First-principles data

intermetallic Ba2Pt3AuGa4 (P-4m2, #115) | r2SCAN | DOS at the Fermi level (SOC included) 0.53 per eV per atom
rubidium potassium indium chloride RbKIn2Cl4 (P2/m, #10) | r2SCAN+rVV10 | me* (DOS) 0.50 m0 | effective conduction band density of states (300 K) 8.9e+18 cm⁻³ | energy separation between the two lowest conduction bands 0.46 eV | hole effective mass mh* 4.7 m0 | hole DOS effective mass 4.7 m0 | VB effective density of states at 300 K 2.6e+20 cm⁻³
lanthanum cobalt iridium arsenide La2CoIr4As3 (P-4m2, #115) | r2SCAN | DOS at the Fermi level (SOC included) 0.44 per eV per atom
yttrium iron fluoride YFeF5 (C2/c, #15) | r2SCAN+U shifted to the HSE06 gap | direct absorption onset at α = 1 μm⁻¹ 6.15 eV | calculated E_onset − Eg 1.79 eV | direct absorption onset at α = 10 μm⁻¹ 8.52 eV | 589 nm absorption coefficient due to k-conserving transitions 0.00 per μm | ideal PCE at 0.5 μm absorber thickness (direct transitions only) 0.0 %